{"formula": "Mg3Fe2O7", "sg": "Cmc21", "xc": "r2SCAN+U", "remark": "without LO-TO splitting", "highest-frequency Γ mode without LO–TO splitting [cm^-1]": 657}
{"formula": "scandium(III) sulfide", "sg": "C2/c", "case": "T/K = 300", "xc": "r²SCAN", "lattice thermal conductivity κ_L [W/(m K)]": 5.3, "lattice thermal conductivity without isotope scattering [W/(m K)]": 5.3, "κ_lat (grain size 100 nm) [W/(m K)]": 3.4, "lattice contribution to the thermal diffusivity [mm²/s]": 3.0, "ρc_v [MJ/(m³ K)]": 1.75, "heat-capacity-weighted mean anharmonic linewidth relative to frequency (%)": 1.6}
{"formula": "Ba3Sc2O5Te", "sg": "P4/mmm", "xc": "r²SCAN", "Ba-projected ⟨ω_ph⟩ [cm^-1]": 100, "Sc-projected ⟨ω_ph⟩ [cm^-1]": 289, "O-projected ⟨ω_ph⟩ [cm^-1]": 345, "Te-projected ⟨ω_ph⟩ [cm^-1]": 90}
{"formula": "monoclinic indium vanadate", "sg": "C2/m", "case": "p-type transport", "xc": "HSE06+SOC", "S at carrier concentration 1e+18 cm⁻³ and T = 900 K [μV/K]": 812, "S at carrier concentration 1e+19 cm⁻³ and T = 900 K [μV/K]": 614, "S at carrier concentration 1e+20 cm⁻³ and T = 900 K [μV/K]": 416, "S at carrier concentration 1e+21 cm⁻³ and T = 900 K [μV/K]": 225}
{"formula": "orthorhombic potassium sulfate", "xc": "r²SCAN", "maximum polar-mode LO frequency ω_LO [cm^-1]": 1189}
{"formula": "Ti3SeCl7", "sg": "P3", "xc": "r2SCAN+U+rVV10", "remark": "without LO-TO splitting", "highest-frequency Γ mode without LO–TO splitting [cm^-1]": 363}
{"formula": "BaAgScF6", "sg": "P-31c", "case": "n-type carriers", "xc": "r2SCAN+SOC", "S at carrier concentration 1e+18 cm⁻³ and T = 300 K [μV/K]": -438, "S at carrier concentration 1e+19 cm⁻³ and T = 300 K [μV/K]": -245, "S at carrier concentration 1e+20 cm⁻³ and T = 300 K [μV/K]": -86}
{"formula": "Rb2AgF5", "sg": "P4/mmm", "xc": "r²SCAN", "Rb c-axis RMS displacement at 298 K [Å]": 0.146, "√⟨u_⊥c²⟩ of Rb at 298 K [Å]": 0.183, "Ag c-axis RMS displacement at 298 K [Å]": 0.088, "√⟨u_⊥c²⟩ of Ag at 298 K [Å]": 0.117, "F c-axis RMS displacement at 298 K [Å]": 0.166, "√⟨u_⊥c²⟩ of F at 298 K [Å]": 0.166}
{"formula": "ZnO", "sg": "P63mc", "xc": "r²SCAN", "maximum phonon frequency [cm^-1]": 563, "average phonon wavenumber [cm^-1]": 319, "first-moment Debye temperature [K]": 611, "largest phonon DOS gap [cm^-1]": 121, "zero-point energy (ZPE) [meV per atom]": 59.2, "specific heat c_v at 298 K [kJ/(kg K)]": 0.489, "experiment": "ZnO (wurtzite, P63mc): Debye temperature 400 K (300 K)"}
{"formula": "PtSnSe4", "sg": "C2/m", "xc": "r2SCAN+rVV10", "maximum phonon frequency [cm^-1]": 235, "ω_LO,max at Γ [cm^-1]": 235, "average phonon wavenumber [cm^-1]": 155, "first-moment Debye temperature [K]": 297, "largest phonon DOS gap [cm^-1]": 0, "zero-point energy (ZPE) [meV per atom]": 28.8}
{"formula": "Ho2HgO4", "sg": "C2/m", "case": "at 600 K", "xc": "r²SCAN", "50% thermal conductivity accumulation frequency at 100 nm grain size [cm^-1]": 55, "90% thermal conductivity accumulation frequency at 100 nm grain size [cm^-1]": 188}
{"formula": "monoclinic lithium metavanadate", "case": "n-type carriers", "xc": "HSE06+SOC", "remark": "The electrons are so heavy that they may hop rather than move in bands, which the calculation assumes", "(PF/τ)_max (300 K) [×10¹⁰ W/(m K² s)]": 8.6, "(PF/τ)_max (600 K) [×10¹⁰ W/(m K² s)]": 12, "(PF/τ)_max (900 K) [×10¹⁰ W/(m K² s)]": 13}
{"formula": "CrV2S6", "sg": "P2/c", "case": "T/K = 600", "xc": "r2SCAN+rVV10", "frequency at which the normalised accumulated lattice thermal conductivity reaches 50% [cm^-1]": 44, "frequency at which the normalised accumulated lattice thermal conductivity reaches 90% [cm^-1]": 100}
{"formula": "MgB2C2", "sg": "Cmce", "case": "at 600 K", "xc": "r²SCAN", "median mean free path of heat-carrying phonons [nm]": 7.0, "median group velocity v_g of the heat carriers [km s⁻¹]": 7.4, "median lifetime of heat-carrying phonons [ps]": 1.1}
{"formula": "Ba3LaS4", "sg": "P2/c", "xc": "r2SCAN+rVV10", "calculated energy gap [eV]": 0.0}
{"formula": "B-niobium pentoxide", "case": "p-type transport", "xc": "r2SCAN+SOC", "S at carrier concentration 1e+18 cm⁻³ and T = 900 K [μV/K]": 803, "S at carrier concentration 1e+19 cm⁻³ and T = 900 K [μV/K]": 605, "S at carrier concentration 1e+20 cm⁻³ and T = 900 K [μV/K]": 407, "S at carrier concentration 1e+21 cm⁻³ and T = 900 K [μV/K]": 214}
{"formula": "BaMg5Bi4", "sg": "P-3m1", "xc": "r2SCAN+rVV10", "vibrational Helmholtz free energy at 50 K [meV per atom]": 23, "vibrational Helmholtz free energy at 100 K [meV per atom]": 16, "vibrational Helmholtz free energy at 200 K [meV per atom]": -11, "vibrational Helmholtz free energy at 298 K [meV per atom]": -49, "vibrational Helmholtz free energy at 600 K [meV per atom]": -210, "vibrational Helmholtz free energy at 1000 K [meV per atom]": -483}
{"formula": "Na4Mg(SCN)6", "sg": "P-31c", "xc": "r²SCAN", "remark": "without LO-TO splitting", "highest-frequency Γ mode without LO–TO splitting [cm^-1]": 2170}
{"formula": "TaCo3", "sg": "R-3m", "case": "Ta 4f core level, reference: tantalum, in space group 229", "xc": "r²SCAN", "binding energy with respect to E_F [eV]": 22.50, "core-level shift (CLS) [eV]": 0.90, "initial-state shift [eV]": 0.67, "core-level shift due to final-state effects [eV]": 0.22}
{"formula": "Sr2CuCl6", "sg": "P21/c", "xc": "r2SCAN+rVV10", "specific heat c_v at 298 K [kJ/(kg K)]": 0.472}
{"formula": "SrBiO3", "sg": "R3", "case": "T/K = 300", "xc": "r²SCAN", "lattice thermal conductivity along the a axis [W/(m K)]": 2.6, "b-axis lattice thermal conductivity [W/(m K)]": 2.6, "κ_lat (c axis) [W/(m K)]": 2.1}
{"formula": "In5P3S3", "sg": "Pmm2", "xc": "r2SCAN+rVV10 and r2SCAN", "Raman shift Δν̃ of the most intense peak [cm^-1]": 98, "percentage share of the strongest Raman line in the spectrum's area": 43, "Raman scattering efficiency of the most intense mode [×10⁻⁹ per cm per sr]": 2300, "Raman scattering efficiency dS/dΩ summed over all modes [×10⁻⁹ per cm per sr]": 5300, "average high-frequency dielectric constant ε_∞": 7.22}
{"formula": "CdZnSi2P4", "sg": "I-4", "xc": "r²SCAN", "strongest IR peak position [cm^-1]": 479, "absolute infrared intensity of the most intense band [km/mol]": 1324, "sum of infrared (IR) band intensities [km/mol]": 2945, "maximum polar-mode LO frequency ω_LO [cm^-1]": 509}
{"formula": "CuGaSnSe4", "sg": "I-4", "xc": "r2SCAN and r2SCAN+rVV10", "remark": "signs depend on the cell's orientation", "ionic Pockels tensor component r41^ion [pm/V]": 0.83, "ionic Pockels tensor component r63^ion [pm/V]": -0.05, "ionic Pockels tensor component r51^ion [pm/V]": -0.20, "ionic Pockels tensor component r13^ion [pm/V]": 0.12}
{"formula": "Pt3TeS8", "sg": "R-3m", "xc": "r2SCAN+rVV10", "remark": "has imaginary modes", "lowest phonon frequency ω_min (imaginary shown as negative) [cm^-1]": -16, "maximum phonon frequency [cm^-1]": 343}
{"formula": "Cd2ZnSe2S", "sg": "Cmc21", "xc": "r2SCAN and r2SCAN+rVV10", "remark": "signs depend on the cell's orientation", "electronic contribution to the electro-optic coefficient r33 [pm/V]": 2.11, "electronic contribution to the electro-optic coefficient r23 [pm/V]": -1.04, "electronic contribution to the electro-optic coefficient r13 [pm/V]": -0.97, "electronic contribution to the electro-optic coefficient r42 [pm/V]": -1.04, "electronic contribution to the electro-optic coefficient r51 [pm/V]": -0.98}
{"formula": "Ba6ZrS8", "sg": "Fm-3m", "case": "holes", "xc": "r2SCAN+SOC", "S at carrier concentration 1e+18 cm⁻³ and T = 900 K [μV/K]": 807, "S at carrier concentration 1e+19 cm⁻³ and T = 900 K [μV/K]": 609, "S at carrier concentration 1e+20 cm⁻³ and T = 900 K [μV/K]": 411, "S at carrier concentration 1e+21 cm⁻³ and T = 900 K [μV/K]": 214}
{"formula": "BaMnO2Se", "sg": "Cmcm", "xc": "r²SCAN", "√⟨u²⟩ per Cartesian component for Ba at 0 K [Å]": 0.040, "√⟨u²⟩ per Cartesian component for Mn at 0 K [Å]": 0.040, "√⟨u²⟩ per Cartesian component for O at 0 K [Å]": 0.060, "√⟨u²⟩ per Cartesian component for Se at 0 K [Å]": 0.046}
{"formula": "Ba4YMn3O12", "sg": "R-3m", "case": "T/K = 300", "xc": "r2SCAN+U", "median mean free path of heat-carrying phonons [nm]": 7.4, "median group velocity v_g of the heat carriers [km s⁻¹]": 2.2, "median lifetime of heat-carrying phonons [ps]": 3.9}
{"formula": "TiNb4Mn5", "sg": "P4/mmm", "xc": "r²SCAN", "ħω_p,a [eV]": 4.9, "plasma energy along the c axis [eV]": 4.4}
{"formula": "Ba2Y3Si2O8F5", "sg": "Pba2", "case": "at 300 K", "xc": "r²SCAN", "lattice thermal conductivity along the a axis [W/(m K)]": 1.8, "b-axis lattice thermal conductivity [W/(m K)]": 1.5, "κ_lat (c axis) [W/(m K)]": 1.3}
{"formula": "Ba3YRu2O9", "sg": "P63/mmc", "xc": "HSE", "ε_∞": 5.55, "index of refraction": 2.36, "birefringence δ": 0.500, "below-bandgap Fresnel reflectance": 0.163, "electronic polarisability [Å³ per formula unit]": 31.5}